DFT-HSE06 predicts that Mg_i (q = 0) in As1 Mg1 Ni2 O6 (space group R3) (40-atom supercell, referenced to the pure elements) (remark: doubtful: it includes the strain energy of another functional's geometry) has a formation energy of -4.8 eV.
PET-MAD-S 1.6 (machine-learned potential) predicts that Xe_i (q = 0) in calcium scandium antimonide (CaScSb) (space group P4/nmm) (24-atom supercell, referenced to the pure elements) has a formation energy of 5.2 eV.
DFT-PBEsol gives v_Ti (q = 0) (site 4 of 4) in zirconium niobium titanium silicide (ZrNbTi6Si8) (space group P2/m) (32-atom supercell, referenced to the pure elements) a formation energy of 2.0 eV.
DFT-PBEsol predicts that a neutral Cu interstitial in CaCu2Zn9 (space group P6/mmm) (36-atom cell, from the pure elements) has a formation energy of 0.6 eV.
DFT-HSE06 gives O_i (q = 0) in ordered Ag3Ga0.5Al0.5 (space group P4/mmm) (32-atom supercell, referenced to the pure elements) (remark: doubtful: it includes the strain energy of another functional's geometry) a formation energy of -1.0 eV.
SCAN gives v_Se (q = 0) (next to 1 Ag and 1 Se) in cesium silver selenide (CsAgSe4) (space group P212121) (24-atom supercell, referenced to the pure elements) (remark: doubtful: it includes the strain energy of another functional's geometry) a formation energy of 0.6 eV.
SevenNet-0+D3(BJ) (machine-learned potential) gives Al_As (q = 0) in Al1 As1 Se3 (space group C2/m) (30-atom supercell, referenced to the pure elements) a formation energy of -1.1 eV.
DFT-r2SCAN gives v_Si (q = 0) (5-fold site) in Ge1 La2 Ni4 Si3 (space group P-4m2) (30-atom supercell, referenced to the pure elements) a formation energy of 2.8 eV.
DFT-PBEsol gives S_Se (q = 0) (next to 1 Hg and 3 Zn) in Hg1 S1 Se2 Zn2 (space group P3m1) (24-atom supercell, referenced to the pure elements) a formation energy of -0.2 eV.
DFT-PBEsol predicts that Se_Mg (q = 0) in magnesium aluminum selenide (MgAl2Se4) (space group P-42m) (28-atom supercell, referenced to the pure elements) has a formation energy of 3.7 eV.
DFT-HSE06 gives v_Ge (q = 0) (next to 2 Ge and 2 Sn) in ordered Sn0.5Ge0.5 (space group Cm) (36-atom cell, Sn-rich growth conditions) (remark: doubtful: it includes the strain energy of another functional's geometry) a formation energy of 2.0 eV.
r2SCAN-L gives Ti_i (q = 0) in titanium sulfide (Ti2S3) (space group P-31c) (40-atom cell, Ti-rich growth conditions) (remark: doubtful: it includes the strain energy of another functional's geometry) a formation energy of -1.1 eV.
PET-MAD-S 1.6 (machine-learned potential) predicts that v_Al (q = 0) in lanthanum aluminum silicide (La2AlSi) (space group Pmc21) (32-atom supercell, referenced to the pure elements) has a formation energy of 1.5 eV.
DFT-r2SCAN gives a neutral N interstitial in Ba2MgAu4Si3 (space group P-4m2) (40-atom cell, from the pure elements) a formation energy of -0.1 eV.
DFT-HSE06 predicts that v_Si (q = 0) (site 2 of 2) in Ge1 Pd4 Pt2 Si2 (space group P1) (27-atom supercell, referenced to the pure elements) (remark: doubtful: it includes the strain energy of another functional's geometry) has a formation energy of 3.2 eV.
AM05 predicts that Ta_Mo (q = 0) in Ta3Mo intermetallic (space group P-1) (32-atom cell, Ta-rich growth conditions) (remark: doubtful: it includes the strain energy of another functional's geometry) has a formation energy of -0.1 eV.
DFT-r2SCAN gives Te_Hg (q = 0) (site 2 of 2) in ordered Mg0.25Hg0.75Te (space group Pmn21) (32-atom supercell, referenced to the pure elements) a formation energy of 1.7 eV.
r2SCAN+rVV10 predicts that v_K (q = 0) in B2 K2 S7 (space group P-1) (44-atom supercell, referenced to the pure elements) has a formation energy of 4.1 eV.
DFT-r2SCAN gives v_Al (q = 0) in Ni3CuAl4 intermetallic (space group Im-3m) (32-atom supercell, referenced to the pure elements) a formation energy of 2.4 eV.
PET-OMAD-S (machine-learned potential) predicts that v_Ag (q = 0) (site 2 of 3) in LaAg6Al6 intermetallic (space group C2/m) (26-atom supercell, referenced to the pure elements) has a formation energy of 1.1 eV.
PET-OMAD-S (machine-learned potential) predicts that v_Zn (q = 0) (site 1 of 4) in Cd1 Se1 Te1 Zn1 (space group P1) (32-atom supercell, referenced to the pure elements) has a formation energy of 2.1 eV.
PBEsol+D3 predicts that v_Cl (q = 0) in cesium lead chloride (Cs2PbCl6) (space group P-3) (27-atom supercell, referenced to the pure elements) (remark: doubtful: it includes the strain energy of another functional's geometry) has a formation energy of 1.5 eV.
DFT-PBEsol predicts that F_i (q = 0) in perovskite ScVO3 (40-atom supercell, referenced to the pure elements) has a formation energy of -1.5 eV.
DFT-HSE06 predicts that Zn_Mg (q = 0) (site 2 of 3) in ordered Mg0.75Zn0.25O (space group C2/m) (32-atom supercell, referenced to the pure elements) (remark: doubtful: it includes the strain energy of another functional's geometry) has a formation energy of 2.6 eV.